r²SCAN+rVV10 run on Ba-substituted Pbca ZrO₂ (antipolar orthorhombic), Ba/(all cations) = 3.12%, compensating O vacancy site fraction = 1.56%, lattice-matched to the polar phase's (111) plane under +3% biaxial strain, own minimum-energy orientation, cation disorder from a single Zr₃₁BaO₆₃ SQS finished: cell volume per cation = 35.37 Å3, mean in-plane stress (tensile positive) = 9.5 GPa
r²SCAN+rVV10 run on Pca2₁ HfO₂ with 3.12% Y on cation sites and 1.56% F on anion sites, cell relaxed to zero stress, single Hf₃₁YO₆₃F SQS, all units switched together through Pbcm, oxygen penetrating the cation planes finished: volume per cation at the transition state = 32.51 Å3, calculated band-gap energy (at the transition state) = 4.88 eV
r²SCAN+rVV10 run on wurtzite Al0.67Sc0.33N with Ti on 12.5% of the cation sites and compensating vacancies on 4.17% of the cation sites, stress-free, one quasi-random Al24Sc16Ti6N48 cell, uniform polarization reversal through the layered hexagonal structure finished: volume per cation at the transition state = 22.51 Å3, transition-state c/a ratio = 1.285, calculated band-gap energy (at the transition state) = 1.74 eV
r²SCAN+rVV10 run on layered hexagonal (held flat) AlN with Ca on 12.5% of the cation sites and Ge on 12.5% of the cation sites, stress-free, one quasi-random Al36Ca6Ge6N48 cell finished: cell volume per cation = 21.14 Å3, unit-cell c/a ratio = 1.269